{"formula": "monoclinic ordered ZrI1.5Br1.5", "sg": "No. 6", "case": "at p = 0.5 GPa", "xc": "LDA", "volume [Å³ per atom]": 31}
{"formula": "tetragonal Sr3Ru2O5Br2", "sg": "No. 139", "case": "-3% isotropic strain within the (001) plane", "xc": "PET-OMAD-S (machine-learned potential)", "volume [Å³ per atom]": 17}